Computed values

When a C atom (in C9H24HfN3O3; bonded to H, N, C and O) of the adsorbed product of the step O-Hf(NEtMe)3* + O3 → O-Hf(NEtMe)2(NMeCHMe-OOOH)* (earlier: Hf(NEtMe)4 binds at O-H and loses NEtMe as HNEtMe) on α-cristobalite SiO2 (101) with silanol number α_OH = 4.9 nm⁻² (single silanols) (coverage 0.61 × 10¹⁴ cm⁻²) is calculated with HSE06 ΔSCF on r2SCAN+rVV10 geometries (remark: its lab check passed, but had no case like this; the product may have lower forms), the C 1s binding energy (referenced to the vacuum level of the adsorbate-free surface, calibrated to one measured line) is 292.55 eV.